Computed values

r2SCAN+U gives Li<sub>5</sub>TiCl<sub>8</sub> in Cmmm, no. 65 a net magnetic moment μ of 0.00 μB per atom.
r2SCAN+rVV10 predicts that AgSnSeS in P4mm has an imaginary part of the interband dielectric function at 3 eV of 9.1 and an imaginary part of the interband dielectric function at 5 eV of 8.2.